DFT results

crystal	symmetry	case	functional	remark	result
orthorhombic TiMoGe<sub>2</sub>Si<sub>2</sub>	#22	-	HSE06	-	calculated bandgap energy 0.00 eV
CdSiP<sub>2</sub> chalcopyrite	-	Cu-on-Cd substitution (Cu<sub>Cd</sub>), 1 in every 8 substituted	r2SCAN+SOC	-	ΔE<sub>sub</sub> 1.02 eV
LiAgPb2Te2F2	P-4m2	-	PET-MAD-S 1.6 (machine-learned potential)	-	atomic volume 22.5 Å3/atom
trigonal Ti<sub>3</sub>AgS<sub>6</sub>	#163	neutral Ag antisite on the Ti site (Ag<sub>Ti</sub>) (site 1 of 2), vs. pure elements, 40 atoms/cell	r2SCAN	-	formation energy 5.63 eV
tetragonal MgSc<sub>3</sub>Ni<sub>2</sub> (110) surface	#123	thickness t = 4.4 Å	LDA	-	calculated bandgap energy 0.00 eV
hexagonal Ca<sub>2</sub>Zn<sub>3</sub>Al	#194	-	TM	-	calculated bandgap energy 0.00 eV
scheelite SrWO<sub>4</sub>	#88	-	evGW@r2SCAN	-	calculated largest energy gap near the Fermi level 7.776 eV; calculated HOMO-LUMO gap 7.776 eV
Ti<sub>2</sub>Nb<sub>2</sub>In	-	(010) thin film, about 11 Å thick, orientation given in the ordered crystal's axes, with gallium in place of the outermost indium	r2SCAN	doubtful	spin polarization P close to the Fermi level 11.95 %; highest spin moment of any atom 1.288 μB